Calculated properties

According to PBEsol, Al2B [R-3m] has a resistivity times mean free path, ρλ (along c) of 7.959 10⁻¹⁶ Ω m².
At the LDA level, yttrium(III) selenide [P2_1/m] shows a volume of 27.0 Å³/atom.
According to HSE06, CdCa2TeO6 [R3] has a volume of 13.2 Å³/atom.
According to PET-MAD-S 1.6 (machine-learned potential), In2Al3As2Sb3 [Imm2] has an energy of formation of -0.32 eV/atom.